First-principles data

* AcSi3 (P63/mmc): linear response in r²SCAN electron-phonon coupling λ 0.62
* Ni3Sn7 (Im-3m): linear response in r²SCAN electron-phonon coupling λ 0.855
* Li5Sr3Ag2 (P4/mbm): linear response in r²SCAN electron-phonon coupling λ 0.25
* ordered Hf0.8Zr0.2N (R3m): linear response in r²SCAN electron-phonon coupling λ 1.23
* Nb3S2 (I4/mmm): linear response in r²SCAN electron-phonon coupling λ 0.51
* LaIrPdGe2 (P4/nmm): linear response in r²SCAN electron-phonon coupling λ 0.70
* Pt7Sb (Fm-3m): linear response in PBEsol electron-phonon coupling λ 0.52
* Zr2O (P-3m1): linear response in r²SCAN electron-phonon coupling λ 0.36
* ThNbC2 (R-3m): linear response in PBEsol electron-phonon coupling λ 0.61
* Sc5W2C7 (Cmmm): linear response in PBEsol electron-phonon coupling λ 0.21
* BaIn2 (Imma), spin-orbit: if heavy: linear response in r²SCAN electron-phonon coupling λ 0.18
* YScS2 (R-3m): linear response in r²SCAN electron-phonon coupling λ 0.78
* rock-salt YSe: linear response in r²SCAN electron-phonon coupling λ 0.96
* Zr8O2N3 (C2/m): linear response in r²SCAN electron-phonon coupling λ 0.56
* Hf3CSb (Cmcm): linear response in PBEsol electron-phonon coupling λ 0.34
* Zr6C2N (P42/mnm): linear response in r²SCAN electron-phonon coupling λ 0.44